Simulation summary

r²SCAN+U predicts that CdAlCrO₄ (space group P4₁22, no. 91) has a minimum Al–O interatomic distance of 1.93 angstrom, a minimum Cr–O interatomic distance of 2.02 angstrom and a minimum Cd–O interatomic distance of 2.13 angstrom.
DFT (r2SCAN) predicts that Rh₂IrGa₈ (space group C2/m, no. 12) has a minimum Ir–Ga interatomic distance of 2.48 angstrom, a first-neighbor distance r(Ga–Ga) of 2.54 angstrom and a minimum Rh–Ga interatomic distance of 2.60 angstrom.
r²SCAN+rVV10 gives CsCmS₄ (space group P4/nbm, no. 125) a first-neighbor distance r(S–S) of 2.10 angstrom, a Cm–S nearest-neighbor distance of 2.90 angstrom and a minimum Cs–S interatomic distance of 3.57 angstrom.
DFT (r2SCAN) gives Ba3Sr3AuIn2 (space group P-62m) a minimum Sr–Au interatomic distance of 3.28 angstrom and a minimum Ba–In interatomic distance of 3.73 angstrom.
DFT (r2SCAN) predicts that Y3ScSi2C (space group Immm) has a minimum Sc–C interatomic distance of 2.21 angstrom, a minimum Y–C interatomic distance of 2.31 angstrom and a minimum Y–Si interatomic distance of 2.98 angstrom.
r²SCAN+U predicts that Ba4Sr2La2Co4O15 (space group Cc) has a minimum Co–O interatomic distance of 1.81 angstrom, a minimum La–O interatomic distance of 2.37 angstrom, a minimum Sr–O interatomic distance of 2.46 angstrom and a minimum Ba–O interatomic distance of 2.72 angstrom.
r²SCAN+rVV10 predicts that La₈P₃Te₃S (space group R3̄m, no. 166) has a minimum La–P interatomic distance of 2.95 angstrom, a minimum La–S interatomic distance of 3.00 angstrom and a minimum La–Te interatomic distance of 3.25 angstrom.
r²SCAN+U predicts that Na2MnGaF7 (space group P3121) has a minimum Ga–F interatomic distance of 1.86 angstrom, a minimum Mn–F interatomic distance of 2.08 angstrom and a minimum Na–F interatomic distance of 2.14 angstrom.
DFT (r2SCAN) gives Ni3TiTe4 (space group P-43m) a minimum Ni–Te interatomic distance of 2.53 angstrom and a minimum Ti–Te interatomic distance of 2.62 angstrom.
r²SCAN+U predicts that Sr₂RhPuO₆ (space group P2₁/c, no. 14) has a minimum Rh–O interatomic distance of 2.04 angstrom, a minimum Pu–O interatomic distance of 2.12 angstrom and a minimum Sr–O interatomic distance of 2.52 angstrom.
DFT (r2SCAN) gives Y₂CoRuGa (space group Imm2, no. 44) a minimum Co–Ru interatomic distance of 2.44 angstrom, a minimum Co–Ga interatomic distance of 2.51 angstrom and a minimum Y–Co interatomic distance of 2.95 angstrom.
DFT (r2SCAN) predicts that Pd₈Zn₂In (space group Immm, no. 71) has a minimum Pd–Zn interatomic distance of 2.57 angstrom, a first-neighbor distance r(Pd–Pd) of 2.67 angstrom and a minimum Pd–In interatomic distance of 2.73 angstrom.
DFT (r2SCAN) gives Au₆Sn₂Ge (space group C2/m, no. 12) a minimum Au–Ge interatomic distance of 2.53 angstrom and a minimum Au–Sn interatomic distance of 2.75 angstrom.
DFT (r2SCAN) gives Hf3Cu (space group Pm-3n) a first-neighbor distance r(Hf–Hf) of 2.68 angstrom and a minimum Hf–Cu interatomic distance of 3.00 angstrom.
DFT (r2SCAN) predicts that K₂Zn₃SnP₄ (space group Cm, no. 8) has a minimum Zn–P interatomic distance of 2.30 angstrom, a minimum Sn–P interatomic distance of 2.51 angstrom and a minimum K–P interatomic distance of 3.24 angstrom.
DFT (r2SCAN) predicts that FrRa₂Nb₃O₁₀ (space group P4/mmm, no. 123) has a minimum Nb–O interatomic distance of 1.75 angstrom, a minimum Ra–O interatomic distance of 2.84 angstrom and a minimum Fr–O interatomic distance of 3.25 angstrom.